DFT results

lone cobalt (Co) atom on free-standing monolayer h-BN with a six-atom vacancy cluster forming one ring by RPBE on r²SCAN+rVV10 geometries (remark: the same calculation in r2SCAN+rVV10 missed its lab check) → depth of the deepest binding site below the free-atom energy (positive if bound) 4.32 eV, most favorable site energy, adatom on the perfect sheet as reference -4.32 eV
one magnesium atom on an unsupported 1T-phase HfS2 monolayer with one sulfur vacancy on the upper side by RPBE on r²SCAN+rVV10 geometries (remark: the same calculation in r2SCAN+rVV10 missed its lab check) → depth of the deepest binding site below the free-atom energy (positive if bound) 1.16 eV, most favorable site energy, adatom on the perfect sheet as reference -0.21 eV
single W atom on free-standing monolayer 1H-MoTe2 with one Te of the top layer substituted by O by RPBE on r²SCAN+rVV10 geometries (remark: the same calculation in r2SCAN+rVV10 missed its lab check) → depth of the deepest binding site below the free-atom energy (positive if bound) 4.77 eV, most favorable site energy, adatom on the perfect sheet as reference -3.70 eV
one Cr atom on free-standing monolayer 1H-MoS2 with a vacancy of one Mo and three of its S neighbours (cut from the upper face) by HSE06+rVV10 on r²SCAN+rVV10 geometries (remark: the same calculation in r2SCAN+rVV10 missed its lab check) → depth of the deepest binding site below the free-atom energy (positive if bound) 4.16 eV, saddle-point energy for permeation relative to the free atom -3.90 eV, most favorable site energy, adatom on the perfect sheet as reference -2.95 eV, ETS for penetration vs. adatom on the pristine sheet -2.69 eV
K adatom on a free-standing 1H-WS2 monolayer with two neighbouring V_S2 column vacancies, top and bottom S missing in each by rev-vdW-DF2 on r²SCAN+rVV10 geometries (remark: the same calculation in r2SCAN+rVV10 missed its lab check) → depth of the deepest binding site below the free-atom energy (positive if bound) 2.69 eV, saddle-point energy for permeation relative to the free atom 2.98 eV, most favorable site energy, adatom on the perfect sheet as reference -1.52 eV, ETS for penetration vs. adatom on the pristine sheet 4.16 eV
Cu (Fm-3m), Mg-Cl pair (Mg on Cu's site and Cl on Cu's site), 108-site supercell, 4.42 Å apart, on lattice sites 4.37 Å apart, sharing 2 host neighbours by RPBE on rescaled r²SCAN geometries (remark: the same calculation in r2SCAN missed its lab check on indium's pairs in Cu and Ag) → pair binding energy (positive when binding is favorable) 0.013 eV
Ir adatom on freestanding perfect graphene, biaxially stretched by 2% by rev-vdW-DF2 on r²SCAN+rVV10 geometries (remark: the same calculation in r2SCAN+rVV10 missed its lab check) → depth of the deepest binding site below the free-atom energy (positive if bound) 1.65 eV, saddle-point energy for permeation relative to the free atom 4.97 eV
one Ag atom on free-standing pristine monolayer 1T-HfSe2 by HSE06+rVV10 on r²SCAN+rVV10 geometries (remark: the same calculation in r2SCAN+rVV10 missed its lab check) → depth of the deepest binding site below the free-atom energy (positive if bound) 1.42 eV
Ru (P6_3/mmc), complex of two titanium atoms replacing two ruthenium atoms, 96-site cell, d_pair = 2.81 Å, site-to-site distance 2.65 Å, 4 host neighbors in common by r²SCAN (remark: this method missed its lab check on indium's pairs in Cu and Ag) → pair binding energy (positive when binding is favorable) -0.263 eV
one Pd atom on free-standing monolayer 1H-MoSe2 with two Se vacancies, one in each face and as close as they can be by r²SCAN+rVV10 (remark: this method missed its lab check) → depth of the deepest binding site below the free-atom energy (positive if bound) 4.28 eV, saddle-point energy for permeation relative to the free atom -1.72 eV, adsorption energy at the most stable site relative to bulk Pd, negative if more stable than the bulk 0.16 eV, energy relative to bulk Pd at the transition state for passing through 2.72 eV, most favorable site energy, adatom on the perfect sheet as reference -1.79 eV, ETS for penetration vs. adatom on the pristine sheet 0.77 eV
single Cu atom on suspended pristine single-layer h-BN, 4% biaxial tension applied by RPBE on r²SCAN+rVV10 geometries (remark: the same calculation in r2SCAN+rVV10 missed its lab check) → depth of the deepest binding site below the free-atom energy (positive if bound) -0.04 eV, saddle-point energy for permeation relative to the free atom 5.59 eV
one Pt atom on free-standing monolayer 1H-MoS2 with a vacancy of one Mo and three of its S neighbours (cut from the upper face) by HSE06+rVV10 on r²SCAN+rVV10 geometries (remark: the same calculation in r2SCAN+rVV10 missed its lab check) → depth of the deepest binding site below the free-atom energy (positive if bound) 6.69 eV, saddle-point energy for permeation relative to the free atom -4.65 eV, most favorable site energy, adatom on the perfect sheet as reference -3.80 eV, ETS for penetration vs. adatom on the pristine sheet -1.77 eV